bare Ir(111), ordered monolayer of the alcohol C10H5F17O (R-OH → RO* + ½ H2, R = 1H,1H,2H,2H-perfluorodecyl), 3.14 molecules per nm², 2 per cell by rev-vdW-DF2 (remark: not checked against measurements) => work function of the unfunctionalized surface 5.79 eV